Simulation summary

| compound | space group | system | theory | remark | result |
|---|---|---|---|---|---|
| Mn₇ThO₁₂ | P1 | - | r2SCAN | - | largest atomic moment 4.05 μB; magnetisation 0.16 T; lead of parallel spins over the best other order -38 meV per magnetic atom |
| CrIr₂O₆ | P4₂/mnm | - | r²SCAN+U | - | shear modulus 112 GPa; Young's modulus 295 GPa |
| BaAl₂As₂O₇ | Cm | - | r2SCAN | - | shear modulus 22 GPa; Young's modulus 57 GPa |
| Sm2Rh15 | R-3m | - | PBE | - | volume 16 Å³/atom |
| EuSiF₆ | R3̄ | - | PBE | - | volume 17 Å³/atom |
| HfTaO₃N | P2₁ | - | r2SCAN | - | density 10.46 g/cm³; energy above competing phases 52 meV/atom; cohesive energy 7.54 eV/atom |
| BaGaSnH | P3m1 | - | PBE | - | density 5.50 g/cm³; energy above competing phases -8 meV/atom; cohesive energy 3.00 eV/atom |
| BaPa₂VN₅ | Immm | - | r2SCAN | - | largest atomic moment 1.01 μB; magnetisation 0.00 T; lead of parallel spins over the best other order -48 meV per magnetic atom |
| BiCuOS | P4/nmm | - | r²SCANh | - | volume 16 Å³/atom |
| rock-salt MnN | - | double counting: fixed, kelvin: 600 | PBEsol+DMFT at 600 K with a fixed double counting | - | magnetic ions' share of the states at the poorer edge of the gap by DMFT, taken as 0 if there is no gap or a wide band sets it 0.0 %; mean lasting moment of the Mn atoms by DMFT 3.4 μB |
| Y₂Cu₆Be₁₁ | R3̄m | - | PBE | - | formation energy -0.2 eV/atom |
| FeCo₂Be | Fm3̄m | - | a learned potential, on a structure that the potential relaxed and DFT didn't | - | volume by a learned potential, on a structure that it relaxed and DFT didn't 10.09 Å³ per atom; formation energy by a learned potential, on a structure that it relaxed and DFT didn't -0.152 eV per atom; energy above rivals by a learned potential, on a structure that it relaxed and DFT didn't 41 meV per atom |
| ZrNb₂Te₆ | P3̄1m | - | r²SCAN+D4 | the magnetic order is undecided | net magnetic moment 0.0 μB/atom |
| BaCuBi | P6₃/mmc | - | HSE06 | - | formation energy -0.7 eV/atom |
| TaFeB | P6̄2m | spin polarisation off | r2SCAN | - | shear modulus 191 GPa; Young's modulus 475 GPa |
| Li4PbO4 | P-43m | - | an optimally tuned hybrid (PBE-based, with a spin-orbit correction) | - | computed excess of the least direct gap over the band gap, by the optimally tuned hybrid 0.00 eV |